Computed values

When bis(cyclopentadienyl)dihydridomolybdenum adsorbed on a full inhibitor layer of acetic acid (bound by AcOH + NH2* → C2H3O2* + NH3; 4.3 per nm²), less one molecule per cell, on amorphous Si<sub>3</sub>N<sub>4</sub> surface with 4.3 NH<sub>2</sub> nm⁻² and 4.3 NH nm⁻² (1.16 nm² cell) is calculated with r²SCAN+rVV10 (remark: one patch of a glass that a learned potential made; the slab has a lower form), the closest H···O contact, H of the molecule to O of an inhibitor is 2.46 angstrom, the vertical position of the precursor's Mo atom relative to the topmost non-hydrogen atom of the unperturbed layer, positive above is 0.9 angstrom and the net Bader charge of the adsorbed molecule is 0.02 e.